Calculated properties

Formula  Case  Method  Remark  Result
α-quartz SiO2(0001) with 9.7 geminal silanols per nm²  band of the Si-O stretch of OH bonded to Si (the higher in wavenumber of 2 such; one mode per cell), simulation cell of 1.4 nm²  DFT-PBEsol  not checked against measurements; rough, from few k-points  IR band intensity per simulation cell (sum over both field directions parallel to the surface) 2600 km/mol
otherwise hydrogen-terminated Si(110) surface  band of the Si-H stretch of SiH bonded to three Si (2 modes per cell) at the reacting site after the step Cl* + H* → HCl(g) (at two bonded surface atoms (Ge-Cl and Ge-H)), simulation cell of 1.3 nm²  r²SCAN+rVV10  not checked against measurements; this method's intensities are noisy on Si and Ge, and weak ones by twofold or more; the product may have lower forms  IR intensity per cell with the field normal to the surface 24 km/mol
(0001) face of beta-Si3N4 carrying 6.0 NH2 sites and 6.0 NH sites per nm²  band of the rock of NH2 bonded to Si (the higher in wavenumber of 2 such; 4 modes per cell) at the reacting site after the step N-H* + MoF6 → N-MoF5* + HF, simulation cell of 1.5 nm²  rev-vdW-DF2  not checked against measurements; the product may have lower forms  IR intensity per cell with the field normal to the surface 14 km/mol
bare ruthenium (0001) substrate  band of the antisymmetric deformation of CH3 bonded to C (2 modes per cell) at the reacting site before the step Et* + H* → C2H6 (earlier: C2H6 dissociates at a bond to H), simulation cell of 1.0 nm²  DFT-PBEsol  not checked against measurements  IR intensity per cell with the field normal to the surface 1.7 km/mol
surface-hydroxylated α-Al2O3(0001) with bridge-bonded OH at an areal density of 15.3 nm⁻²  band of the Al-O stretch of OH bonded to two Al (the lower in wavenumber of 2 such; 2 modes per cell) at the reacting site after the step O-H* + MoOCl4 → O-MoOCl3* + HCl, simulation cell of 1.4 nm²  DFT-PBEsol  not checked against measurements; the product may have lower forms; less sure, as it couples to atoms that were held; rough, from few k-points  IR band intensity per simulation cell (sum over both field directions parallel to the surface) 350 km/mol
hydroxylated (-111) surface of monoclinic HfO2 with 2.3 terminal OH/nm² and 2.3 bridging OH/nm²  band of the rock of CH3 bonded to Si (mixed with the antisymmetric Si-C stretch of CH3 bonded to Si; the 2nd highest in wavenumber of 3 such; 2 modes per cell) at the reacting site after the step O-H* + SiMe3(NMe2) → O-SiMe3* + HNMe2, simulation cell of 1.3 nm²  DFT-PBEsol  not checked against measurements; the product may have lower forms  IR intensity per cell with the field normal to the surface 2.2 km/mol
saturated AlN(10-10) with one Al–NH2 bond per topmost Al and one N–H bond per topmost N  band of the bend of NH bonded to Al and Hf (the lower in wavenumber of 2 such; one mode per cell) at the reacting site after the step N-H* + HfCl4 → N-HfCl3* + HCl, simulation cell of 0.9 nm²  HSE06-D3(BJ)  not checked against measurements; the product may have lower forms  IR intensity per cell with the field normal to the surface 6.2 km/mol
zinc-blende ZnS(110), with one H2S for each top Zn, a third of them split into SH and H  band of the wag of SH2 bonded to Zn (mixed with the bend of SH bonded to Zn; rock of SH2 bonded to Zn; the higher in wavenumber of 2 such; one mode per cell), 1.2 nm² cell  DFT-PBEsol  not checked against measurements; rough, from few k-points  IR band intensity per simulation cell (sum over both field directions parallel to the surface) 17 km/mol
fluorinated hexagonal La2O3(0001), with 15.0 F per nm²  band of the La-F stretch of F bonded to three La (one mode per cell), 1.2 nm² cell  DFT-PBEsol  not checked against measurements; one of several forms of this termination; less sure, as it couples to atoms that were held; rough, from few k-points  IR band intensity per simulation cell (sum over both field directions parallel to the surface) 200 km/mol
H-covered Ge(001)-2×1, with its top layer of Si  band of the scissor of SiH2 bonded to two Ge (2 modes per cell) at the reacting site before the step H* + H* → H2(g) (with both atoms from the first of two neighbouring top atoms that aren't dimerised (SiH-H and SiH-H); each site atom also has an outer H), simulation cell of 2.6 nm²  rev-vdW-DF2  not checked against measurements  IR intensity per cell with the field normal to the surface 26 km/mol
InP(100)-(2×2), ending in P dimers with one H each  band of the P-H stretch of PH bonded to two In and P (4 modes per cell), simulation cell of 1.4 nm²  DFT-PBEsol  not checked against measurements; rough, from few k-points  IR band intensity per simulation cell (sum over both field directions parallel to the surface) 8.9 km/mol